DFT results

With GW (G0W0@PBEsol), we obtain for Si2N2O (space group Cmc21) a computed smallest direct gap of 7.137 eV. With optB88-vdW, we obtain for Cu3Ir (space group I4/mmm) (remark: without LO-TO splitting) a highest phonon wavenumber at q = 0 (without LO–TO splitting) of 228 cm⁻¹.